DFT results

When orthorhombic perovskite NdScO3 is calculated with r²SCAN+rVV10, the formation energy is -3.86 eV per atom.